First-principles data

When SrBaAsH in P63mc, #186 is calculated with r2SCAN+rVV10 shifted to the HSE06 gap, the refractive index at long wavelengths is 2.42, the electronic permittivity is 5.86, the refractive index at 589 nm is 2.73, the birefringence at long wavelengths is 0.044, the birefringence at 589 nm is 0.089 and the onset of direct absorption at 1 per μm is 2.65 eV.
When AlSCl in Pca21, #29 is calculated with r2SCAN+rVV10 shifted to the HSE06 gap, the refractive index at long wavelengths is 1.91, the electronic permittivity is 3.65, the refractive index at 589 nm is 1.95, the birefringence at long wavelengths is 0.051, the birefringence at 589 nm is 0.059 and the Abbe number is 32.
We ran r2SCAN+rVV10 shifted to the HSE06 gap on ordered InI0.75Cl0.25 in Cmmm, #65 and found that its refractive index at long wavelengths is 2.66, its electronic permittivity is 7.05, its refractive index at 589 nm is 3.08, its birefringence at long wavelengths is 0.027, its birefringence at 589 nm is 0.038 and its onset of direct absorption at 1 per μm is 1.64 eV.
We ran r2SCAN shifted to the HSE06 gap with spin–orbit coupling on HgBa2O2At2 in C2/m, #12 and found that its refractive index at long wavelengths is 2.18, its electronic permittivity is 4.76, its refractive index at 589 nm is 2.29, its birefringence at long wavelengths is 0.088, its birefringence at 589 nm is 0.115 and its Abbe number is 14.
When AuBiO2 in R-3m, #166 is calculated with r2SCAN shifted to the HSE06 gap, the refractive index at long wavelengths is 2.42, the electronic permittivity is 5.86, the refractive index at 589 nm is 2.56, the birefringence at long wavelengths is 0.148, the birefringence at 589 nm is 0.215 and the onset of direct absorption at 1 per μm is 3.08 eV.
When holmium tantalate (HoTaO4) in P2/c, #13 is calculated with r2SCAN shifted to the HSE06 gap, the refractive index at long wavelengths is 2.04, the electronic permittivity is 4.16, the refractive index at 589 nm is 2.07, the birefringence at long wavelengths is 0.110, the birefringence at 589 nm is 0.119 and the Abbe number is 44.
We ran r2SCAN+rVV10 shifted to the HSE06 gap on Ba3S4I2 in C2/c and found that its refractive index at long wavelengths is 2.11, its electronic permittivity is 4.45, its refractive index at 589 nm is 2.19, its birefringence at long wavelengths is 0.104, its birefringence at 589 nm is 0.122 and its Abbe number is 19.
We ran r2SCAN+rVV10 shifted to the HSE06 gap on CeLa3Cs4S8 in R-3m, #166 and found that its refractive index at long wavelengths is 1.99, its electronic permittivity is 3.95, its refractive index at 589 nm is 2.04, its birefringence at long wavelengths is 0.062, its birefringence at 589 nm is 0.070 and its Abbe number is 28.